DFT results

[r2SCAN] Si: the Si(001) surface with 1 N, 2 O and 2 H added, structure 7cbcbe: energy difference ΔE with respect to the starting configuration = -1.05 eV
[PBEsol] Al2O3: α-Al2O3 with 1 Hf added, and 1 Al and 2 O removed, in charge state +1, structure 336498: energy difference ΔE with respect to the starting configuration = 0.33 eV
[PBEsol] AlN: AlN with 1 C and 2 O added, and 2 N removed, in charge state −2, structure 2c7d47: energy difference ΔE with respect to the starting configuration = -0.55 eV
[PBEsol] Ge: germanium with 1 O, 2 P and 1 H added, and 2 Ge removed, in charge state +1, structure df5bdb: energy difference ΔE with respect to the starting configuration = 0.47 eV